Computed values

Pd4O2BrCl3 (Imm2) by r2SCAN with the gap of HSE06, with independent particles -> thin-film extinction coefficient (k) at λ = 193 nm 1.15, film refractive index at 193 nm 2.16
rhombohedral lead zirconate (R3c) by r2SCAN with the gap of HSE06, with independent particles -> thin-film extinction coefficient (k) at λ = 193 nm 1.72, film refractive index at 193 nm 3.08